Computed values

| Compound | Space group | Functional | Mean atomic volume [Å^3/atom] |
|---|---|---|---|
| Sc2AsSb | P4/mmm | r2SCAN | 23.0 |
| Hf3InP | Cmcm | HSE06 | 20.8 |
| Ca4H7F | P-43m | r2SCAN | 13.3 |
| BaSr2Au3O6 | C2/m | TM | 20.8 |